First-principles data

r2SCAN gives Cu1 Gd2 Rb1 S3 Se1 (Cmcm, no. 63) a net magnetic moment of 0.00 μB per atom. r2SCAN gives Dy2 Ge5 Ru3 (Ibam, no. 72) an interband ε2 (0.5 eV) of 27, an interband ε2 (0.75 eV) of 33, an interband ε2 (1 eV) of 26, an interband ε2 (1.25 eV) of 19, an interband ε2 (1.5 eV) of 19 and an interband ε2 (2 eV) of 15. r²SCAN+rVV10 gives Cl3 F1 Si1 (Pnma, no. 62) a distance to the next valence band of 0.00 eV. r²SCAN+rVV10 predicts that Ag2 Ca5 N2 (C2/m, no. 12) has a colour CIELAB (L*) of 73, a colour CIELAB (a*) of -3, a colour CIELAB (b*) of 1 and a colour CIELAB (C*) of 3.